Computed values

DFT (r2SCAN) run on calcite calcium carbonate finished: bulk modulus = 83 GPa [lab value: bulk modulus = 73.3 GPa (calcite, 298 K, adiabatic, isotropic average)]